Calculated properties

Task: estimate the r2SCAN+rVV10 on r2SCAN geometries result for (001) cleavage with Ru replacing Mo atoms at the fracture plane in MoSi2 (space group I4/mmm, no. 139) (C11b structure with 2.44 Ru atoms per nm² (equivalently 1 per 4 2D primitive cells), neutral cell, separation between planes 1.33 Å apart, both cleavage faces terminated by Si) (remark: not checked against measurements).
Answer: change in unrelaxed cleavage energy per Ru atom with respect to the pristine crystal -0.77 eV, critical stress σ_c for rigid cleavage, estimated at the r²SCAN peak-stress opening 35.8 GPa and peak traction change Δσ_max/σ_max,0 relative to the pure crystal (estimated at the r²SCAN peak opening) -1.5 %